DFT results

1. w-aluminum nitride, defect pair of S replacing N and Ti replacing Al, charge +1, spin 1/2, about Cs symmetry, nucleus: N with 3 Al at 1.88 to 1.91 Å and 1 Ti at 1.91 Å, 1.91 Å from the atom with the most spin: r2SCAN on HSE06 geometries e²Qq/h (¹⁴N) -1.15 MHz, spin density integrated over the atom's Voronoi cell -0.014 electrons
2. gas-phase ligand exchange YCp3 + Al(CH3)3 → Y(CH3)Cp2 + Al(CH3)2Cp: collision-limit rate theory on ωB97M-V//ωB97X-D3(BJ) (remark: not checked against measurements; no saddle was found, and the real rate may be far lower) log10 of an upper limit on the reaction probability per collision at 100 °C in the high-pressure limit -14.2, log10 of an upper limit on the reaction probability per collision at 200 °C in the high-pressure limit -10.7, log10 of an upper limit on the reaction probability per collision at 300 °C in the high-pressure limit -8.4, log10 of an upper limit on the reaction probability per collision at 400 °C in the high-pressure limit -6.8
3. the gas-phase dissociative electron attachment e⁻ + ScCl2(OSiMe3) → ScCl2 + OSiMe3⁻: B2GP-PLYP-D3(BJ)//ωB97X-D3(BJ) (remark: not checked against measurements) 0 K thermochemical limit for the reaction 3.15 eV
4. adsorbed HfNI$_{3}$ on Hf/N-terminated HfN(100): RPBE//rev-vdW-DF2 (remark: the same calculation in rev-vdW-DF2 missed its lab check) ΔE$_{form}$ (ref. Hf(s), HI(g), NH$_{3}$(g), H$_{2}$(g)) -6.55 eV